First-principles data

| Crystal | System | Functional | Remark | Mean length of the bonds involved in the stretch [Å] |
|---|---|---|---|---|
| amorphous SiO2 with 4.1 OH per nm² | band of the C-H stretch of CH3 bonded to N (one mode per cell) at the reacting site after the step O-H* + SiMe3(NMe2) → O-SiMe2(NMe2)* + CH4, 1.5 nm² cell | r²SCAN+rVV10 | one small patch, and a learned potential made the glass; the product may have lower forms | 1.095 |
| otherwise H-covered Si(001)-2×1 | band of the Si-Cl stretch of Cl bonded to Si (mixed with the motion of the slab's own bonds; one mode per cell) at the reacting site before the step Cl* + H* → HCl(g) (with both atoms from the first of two neighbouring top atoms that aren't dimerised (SiH-Cl and SiH-H); each site atom also has an outer H), 2.4 nm² cell | DFT (PBEsol) | - | 2.078 |